DFT results

rev-vdW-DF2 predicts that the band of the O-H stretch of OH bonded to Si (one mode per cell) at the reacting site before the step B-O-H* + Hf(NMe2)4 → B-O-Hf(NMe2)3* + HNMe2 (earlier: BCl3 binds at O-H and loses Cl as HCl, then H2O replaces the grafted group's Cl with OH, releasing HCl (twice)) on low-cristobalite SiO2(101) (single-silanol coverage: 4.9 nm⁻²) (1.6 nm² cell) (remark: such values missed their lab check in r2SCAN+rVV10) has an ω_harm of 3629 cm-1.